Calculated properties

crystal	space group	method	mean Ba-site bond distance (CN = 4) [angstrom]
SrAg4BaO4	C2	DFT-PBE	2.632